Simulation summary

crystal & case & functional & remark & Al 2p3/2 binding energy (referenced to the vacuum level of the adsorbate-free surface, calibrated to one measured line) [eV] \\
\hline
amorphous Al2O3 surface with OH at an areal density of 7.2 nm⁻² & Al atom (bonded to 3 C, and to O of the surface) of intact adsorbed AlEt3, adsorbed at an areal density of 0.90/nm² & PBEsol ΔSCF on r²SCAN+rVV10 geometries & its lab check passed, but had no case like this; one small patch, and a learned potential made the glass; the surface is metastable, as it has a lower form; its calibration, in a metal, may not carry over & 76.77 \\